First-principles data

the aqueous cleavage of the Si-O bond of Si(OH)3-OC(O)CH3 (a cluster model of deposited SiO2) by water (helped by H3PO4), 3 further explicit waters, etchant at 1 mol/L, associative path; r2SCAN-D4/SMD//B3LYP-D4 (remark: this method missed its lab check; in ωB97M-V/SMD it lies below a neighboring minimum, so is no barrier from that side); Gibbs free energy change from the isolated reactants to the second transition state (hydrogen transfer) at 25 °C 19.4 kJ/mol
aluminum nitride, Pt_Al center, charge +1, spin 1, about C3v symmetry, nucleus: N with 4 Al at 1.87 to 1.90 Å, 4.79 Å from the atom with the most spin, mean of 6 alike; HSE06; ¹⁴N isotropic hyperfine coupling constant 1.19 MHz; nitrogen-14 anisotropic hyperfine parameter (A∥ − a)/2 0.50 MHz; ¹⁴N nuclear quadrupole coupling constant -0.13 MHz; quadrupole asymmetry parameter 0.33; integrated spin magnetization in the atom's Voronoi volume 0.016 electrons; spin-up minus spin-down s occupation in the atom's PAW sphere 0.001 electrons
monoclinic zirconia, nearest-neighbor Al_Zr–Hᵢ pair, charge -1, spin 1/2, about C1 symmetry, nucleus: Zr with 7 O at 2.05 to 2.30 Å, 5.79 Å from the atom with the most spin; PBEsol on HSE06 geometries (remark: this charge is never the stable one); integrated spin magnetization in the atom's Voronoi volume 0.012 electrons
hafnium oxide (Pca2₁), nearest-neighbor Si_Hf–Oᵢ pair, charge -1, spin 1/2, about C1 symmetry, nucleus: Hf with 8 O at 2.12 to 2.44 Å, 2.26 Å from the atom with the most spin; HSE06 (remark: this charge is never the stable one; the electron may be partly the host's own; the isotropic part lacks core polarization); ¹⁷⁷Hf HFC principal value Aii (lowest in magnitude) -16.7 MHz; ¹⁷⁷Hf principal hyperfine coupling constant (middle by magnitude) -17.2 MHz; largest-magnitude principal value of the ¹⁷⁷Hf hyperfine tensor -19.7 MHz
magnesium oxide, nearest-neighbor N_O–N_O pair, charge +1, spin 1/2, about D2h symmetry; HSE06 (remark: this charge is never the stable one); total spin population on the Mg atoms 0.10 electrons; total spin population on the N atoms 0.85 electrons; total spin population on the O atoms 0.05 electrons
Ge(100)-(2×1), with one H on each dimer atom, etch step (*Ge)2(*GeH)Ge(OCH3) + HCl(g) → (*Ge)2GeCl(OCH3) + *GeH2 (HCl breaking the Ge-Ge dimer bond), 1.28 nm² cell; transition-state theory on HSE06-D3(BJ)//r2SCAN+rVV10 with a ωB97M-V cluster correction (remark: r2SCAN+rVV10 missed its lab check on barriers); decadic logarithm of the barrier-crossing frequency per vacant site in s⁻¹ from the gas at 1 Torr and 25 °C -18.7; decadic logarithm of the barrier-crossing frequency per vacant site in s⁻¹ from the gas at 1 Torr and 250 °C -9.3; decadic logarithm of the barrier-crossing frequency per vacant site in s⁻¹ from the gas at 1 Torr and 600 °C -4.2
F diffusion along the Cu(111)/Si-terminated 3C-SiC(111) coincidence interface, matched at 13:9 surface cells, rotated by 13.9°, SiC strained by -1.4% and -1.4%; r2SCAN (remark: this method missed its lab check; an idealized interface); vacancy-mediated migration barrier of substitutional F on Cu sites along [1̄01], as an F–vacancy pair 2.93 eV; vacancy-mediated migration barrier of substitutional F on Cu sites along [12̄1], as an F–vacancy pair 2.93 eV; interstitial F migration energy along [1̄01] 1.64 eV; interstitial F migration energy along [12̄1] 1.64 eV
Rh in place of one Pt atom 4.0 Å below the Si-terminated PtSi(011) surface, axes b < a < c; RPBE on rescaled rev-vdW-DF2 geometries (remark: the same calculation in rev-vdW-DF2 missed its lab check on pure metals); substitutional energy of Rh at the Pt site (μ_Rh and μ_Pt from the pure solids) -0.51 eV